Calculated properties

Within DFT (r2SCAN), double perovskite Ba2CaIrO6(331) is found to have a γ_surf of 1.2 J/m^2.
1T-vanadium diselenide(0001) [P-3m1] was studied in r2SCAN+rVV10, where its γ_surf equals 0.2 J/m^2.